DFT results

Within r²SCAN, an aluminum dopant on an indium site (Al_In) in indium(II) telluride-II (substituted fraction x = 1/16) is found to have an energy of substitution of 0.37 eV.
Zn substituting for Al (next to 3 As and 1 P) in In3Al3PAs5 (space group Pm) (1 in 6) was studied in r²SCAN, where its energy of substitution equals 1.18 eV.
Within r2SCAN+SOC, a magnesium dopant on a scandium site (Mg_Sc) in Sc2RuNi intermetallic (space group Fm-3m, cubic) (substituted fraction x = 1/16) is found to have an energy of substitution of 1.03 eV.
An erbium dopant on a uranium site (Er_U) (site 1 of 3) in uranium(V,VI) oxide (space group Cmcm, orthorhombic) (substituted fraction x = 1/12) was studied in PBEsol, where its energy of substitution equals 0.05 eV.
A palladium dopant on a platinum site (Pd_Pt) in VRuFePt intermetallic (space group Pmmm, orthorhombic) (substituted fraction x = 1/8) was studied in r²SCAN (remark: doubtful), where its energy of substitution equals 0.70 eV.
A platinum dopant on a cobalt site (Pt_Co) in ThCr2Si2-type LaCo2Si2 (substituted fraction x = 1/10) was studied in PBEsol, where its energy of substitution equals -0.67 eV.
A zinc dopant on a gallium site (Zn_Ga) in Ir2Ni5Ga intermetallic (space group Fmmm, orthorhombic) (substituted fraction x = 1/4) was studied in r2SCAN+SOC (remark: doubtful: it includes the strain energy of another functional's geometry), where its energy of substitution equals 0.50 eV.
A titanium dopant on a vanadium site (Ti_V) (next to 8 V) in V8Rh intermetallic (space group I4/mmm, tetragonal) (substituted fraction x = 1/24) was studied in r²SCAN, where its energy of substitution equals 0.36 eV.
Within PBEsol, a tungsten dopant on a molybdenum site (W_Mo) in HfZrMoN3 (hafnium zirconium molybdenum nitride) (space group P6_3mc, hexagonal) (substituted fraction x = 1/8) is found to have an energy of substitution of 0.14 eV.
An antimony dopant on a selenium site (Sb_Se) (site 5 of 6) in Rb2ZnP2Se6 (space group P-1, triclinic) (substituted fraction x = 1/24) was studied in HSE06 (remark: doubtful: it includes the strain energy of another functional's geometry), where its energy of substitution equals 1.84 eV.
A platinum dopant on a tantalum site (Pt_Ta) in M-type gadolinium orthotantalate (space group C2/c, monoclinic) (substituted fraction x = 1/4) was studied in r²SCAN, where its energy of substitution equals 10.80 eV.
Within LDA, I substituting for Te (site 3 of 4) in Hg2Zn3SeTe4 (space group Cm) (1 in 12) (remark: doubtful: it includes the strain energy of another functional's geometry) is found to have an energy of substitution of 0.58 eV.
V substituting for Mn in Mn2Fe2Co (space group I4/mmm) (1 in 10) was studied in r²SCAN (remark: doubtful), where its energy of substitution equals -2.48 eV.
Within r2SCAN+SOC, Re substituting for Zr in Zr3O (space group P6322) (1 in 18) is found to have an energy of substitution of 2.29 eV.
Se substituting for Ge in beta-Ge3N4 (space group P63/m) (1 in 18) was studied in HSE06, where its energy of substitution equals 5.86 eV.
Within SevenNet-0 (machine-learned potential), a gallium dopant on a silicon site (Ga_Si) in beta-zirconium monosilicide (space group Cmcm, orthorhombic) (substituted fraction x = 1/12) is found to have an energy of substitution of 0.56 eV.
Within optPBE-vdW, O substituting for N in TaN (space group I41md) (1 in 18) (remark: doubtful: it includes the strain energy of another functional's geometry) is found to have an energy of substitution of -0.24 eV.
Within HSE06, Na substituting for In (site 2 of 3) in Pt3In2 (space group P63/mmc) (1 in 16) (remark: doubtful) is found to have an energy of substitution of 1.92 eV.
A nitrogen dopant on a carbon site (N_C) in Zr4RuAlC2 (zirconium ruthenium aluminum carbide) (space group P-6m2, hexagonal) (substituted fraction x = 1/8) was studied in r²SCAN, where its energy of substitution equals -1.95 eV.
Within rVV10, an arsenic dopant on a sulfur site (As_S) in AgBiSBr2 (space group Cmcm, orthorhombic) (substituted fraction x = 1/6) (remark: doubtful) is found to have an energy of substitution of 1.36 eV.
Within r2SCAN+rVV10, Hf substituting for V in B2 VRu (space group Pm-3m) (1 in 16) is found to have an energy of substitution of -0.51 eV.
A phosphorus dopant on a nitrogen site (P_N) (site 2 of 4) in YScN2 (yttrium scandium nitride) (space group P2/m, monoclinic) (substituted fraction x = 1/12) was studied in MACE-MPA-0 (machine-learned potential), where its energy of substitution equals 2.17 eV.
A tellurium dopant on a sulfur site (Te_S) (site 1 of 4) in In3GaS4 (indium gallium sulfide) (space group P2/m, monoclinic) (substituted fraction x = 1/16) was studied in HSE06 (remark: doubtful: it includes the strain energy of another functional's geometry), where its energy of substitution equals 0.75 eV.
B substituting for Ga in beta-GaS (space group P63/mmc) (1 in 16) was studied in N12 (remark: doubtful: it includes the strain energy of another functional's geometry), where its energy of substitution equals 1.41 eV.